First-principles data

| Formula | Space group | Case | Theory | Result |
|---|---|---|---|---|
| Bi2CuKRb2Cs2 | R-3m, rhombohedral | - | HSE | density 4.533 g/cm³; mean distance to the nearest neighbour 3.357 Å; lattice constant a 6.411 Å; lattice constant c 29.55 Å; mean distance from the Bi site to its first shell of neighbours 2.606 Å |
| VTiN2 | R-3m, rhombohedral | uniaxial strain ε = +1.2% along [11-20] | PET-OMAD-S (machine-learned potential) | volume 8.9 Å³/atom |
| V2NbTiN4 | P4/mmm, tetragonal | lattice fixed to that of ZrNbV2N4 | GGA-PBEsol | density of states within about 0.2 eV of the Fermi level 0.777 states/eV per atom; spin polarisation near the Fermi level 15.97 %; largest spin moment on one atom 0.360 μB |
| GaMn6Ge | P4/mmm, tetragonal | - | r²SCAN | volume 13.3 Å³/atom |